crystal & case & functional & remark & result \\
\hline
clean, 2×1-reconstructed (001) face of silicon & band of the bend of GeH bonded to three Si (2 modes per cell) at the reacting site after the step AsH3(g) → AsH2* + H* (at neighbouring atoms of two dimers in one row (bare Si and bare Ge)), slab model with a cell area of 2.4 nm² & r²SCAN+rVV10 & the product may have lower forms & harmonic wavenumber of the lowest mode in the band 545 cm-1; ν̃_harm of the band's highest-wavenumber component 564 cm-1 \\
surface reaction CH$_3$CNCH$_3$* → CH$_3$NCCH$_2$* + H* on the Si-terminated MnP-type RhSi(011) surface (axes b < a < c) & - & RPBE//rev-vdW-DF2 & - & E$_{TS}$ − E$_{IS}$, with the adsorbed reactant as initial state 1.29 eV \\